Calculations on InNiPdZn (No. 216) with DFT-PBEsol yield a stiffness matrix element C44 of 59.92 GPa, a direction-averaged Drude plasma frequency of 7.196 eV, a ⟨ρλ⟩ (orientational average) of 7.688 10⁻¹⁶ Ω m² and a ν_VRH of 0.442. With PET-MAD-S 1.6 (machine-learned potential), we obtain for ordered Nb0.25Ta0.75 (No. 131) a stiffness matrix element C44 of 64.30 GPa, a ν_VRH of 0.302, a vL (polycrystal) of 4.180 km s⁻¹, a speed of sound (shear waves, polycrystal) of 2.228 km s⁻¹ and a ΘD (elastic) of 280.3 K. Experimentally, Nb0.25Ta0.75 (alloy, Im-3m) has a Debye temperature of 260 K. With PET-OMAD-S (machine-learned potential), we obtain for Ca2SrP2 (No. 164) a stiffness matrix element C44 of 34.84 GPa, a ν_VRH of 0.264, a vL (polycrystal) of 5.108 km s⁻¹, a speed of sound (shear waves, polycrystal) of 2.892 km s⁻¹ and a ΘD (elastic) of 316.6 K. With PET-OMAD-S (machine-learned potential), we obtain for Ru3Ti2Zr (No. 123) a stiffness matrix element C44 of 69.76 GPa, a ν_VRH of 0.305, a vL (polycrystal) of 5.900 km s⁻¹, a speed of sound (shear waves, polycrystal) of 3.125 km s⁻¹ and a ΘD (elastic) of 421.4 K. With PET-OMat-S (machine-learned potential), we obtain for Zr2AuCu (P4/mmm) (remark: doubtful: it relaxed to a cell whose proportions differ from the given one's by over 8%) a stiffness matrix element C44 of 41.64 GPa and a ν_VRH of 0.427. With DFT-PBEsol, we obtain for NiYLiSi (No. 216) a stiffness matrix element C44 of 44.68 GPa, a ν_VRH of 0.292, a vL (polycrystal) of 5.758 km s⁻¹, a speed of sound (shear waves, polycrystal) of 3.123 km s⁻¹ and a ΘD (elastic) of 424.2 K. Calculations on rock-salt ZrC (No. 225) with DFT-PBEsol yield a stiffness matrix element C44 of 155.6 GPa, a ν_VRH of 0.209, a vL (polycrystal) of 8.312 km s⁻¹, a speed of sound (shear waves, polycrystal) of 5.043 km s⁻¹ and a ΘD (elastic) of 710.3 K. In experiments on it, the C44 is 160 GPa (rock salt (B1)), the Poisson's ratio is 0.192, the longitudinal speed of sound is 8.24 km/s (298 K) and the Debye temperature is 700 K (from elastic constants, per gram-atom basis, average or preferred value). Calculations on CuPt-ordered In2AsSb (R3m) with DFT-PBEsol yield a stiffness matrix element C44 of 20.06 GPa, a ν_VRH of 0.298, an estimated Vickers hardness (empirical correlation) of 3.382 GPa, a vL (polycrystal) of 3.716 km s⁻¹, a speed of sound (shear waves, polycrystal) of 1.993 km s⁻¹ and a ΘD (elastic) of 210.1 K. Calculations on Ag2CdSiS4 (I-42m) with PET-OMat-S (machine-learned potential) yield a stiffness matrix element C44 of 23.39 GPa, a ν_VRH of 0.360, a vL (polycrystal) of 4.270 km s⁻¹, a speed of sound (shear waves, polycrystal) of 1.995 km s⁻¹ and a ΘD (elastic) of 235.8 K. Calculations on B2NP (No. 156) with PET-OMAD-S (machine-learned potential) yield a stiffness matrix element C44 of 157.3 GPa, a ν_VRH of 0.198, an estimated Vickers hardness (empirical correlation) of 24.38 GPa, a vL (polycrystal) of 11.60 km s⁻¹, a speed of sound (shear waves, polycrystal) of 7.118 km s⁻¹ and a ΘD (elastic) of 1138 K. Calculations on Hf2Zr2N3 (I4/mmm) with MACE-MPA-0 (machine-learned potential) yield a stiffness matrix element C44 of 103.6 GPa, a ν_VRH of 0.279, a vL (polycrystal) of 6.058 km s⁻¹, a speed of sound (shear waves, polycrystal) of 3.356 km s⁻¹ and a ΘD (elastic) of 466.6 K. With PET-OMat-S (machine-learned potential), we obtain for Ni2ScP2 (No. 164) a stiffness matrix element C44 of 52.90 GPa, a ν_VRH of 0.324, a vL (polycrystal) of 6.291 km s⁻¹, a speed of sound (shear waves, polycrystal) of 3.213 km s⁻¹ and a ΘD (elastic) of 439.7 K. With SG4, we obtain for LiCuTe (F-43m) a stiffness matrix element C44 of 29.65 GPa, a ν_VRH of 0.314, a vL (polycrystal) of 3.849 km s⁻¹, a speed of sound (shear waves, polycrystal) of 2.005 km s⁻¹ and a ΘD (elastic) of 249.1 K. Calculations on Al2CuAsSe2 (No. 119) with PET-OMat-S (machine-learned potential) yield a stiffness matrix element C44 of 41.89 GPa, a ν_VRH of 0.290, a vL (polycrystal) of 5.009 km s⁻¹, a speed of sound (shear waves, polycrystal) of 2.726 km s⁻¹ and a ΘD (elastic) of 320.1 K. With MACE-MPA-0 (machine-learned potential), we obtain for Ta2Cu3IrAl2 (P4mm) a stiffness matrix element C44 of 108.4 GPa, a ν_VRH of 0.304, a vL (polycrystal) of 4.883 km s⁻¹, a speed of sound (shear waves, polycrystal) of 2.593 km s⁻¹ and a ΘD (elastic) of 356.6 K. Calculations on ordered MoGe0.5Si1.5 (No. 129) with PET-OMAD-S (machine-learned potential) yield a stiffness matrix element C44 of 151.1 GPa, a ν_VRH of 0.193, a vL (polycrystal) of 7.471 km s⁻¹, a speed of sound (shear waves, polycrystal) of 4.609 km s⁻¹ and a ΘD (elastic) of 633.4 K.